Computed values

## InGaZnO$_4$ in a low-density amorphous state at 4.75 g/cm³, O atom (bonded to 2 Ga; to 2 Ga and 1 Zn without the defect; 2.36 Å from the defect) at an O vacancy holding one H (charge +1; as H on metal; the missing O was bonded to 1 In, 2 Ga and 1 Zn; nearest metals Ga at 1.9 Å, Ga at 2.2 Å, In at 2.3 Å, Zn at 2.5 Å and Ga at 3.0 Å)
LAK on r2SCAN geometries results
remark: such values missed their lab check; a learned potential made the glass
quadrupole coupling C_Q of ¹⁷O: -5.42 MHz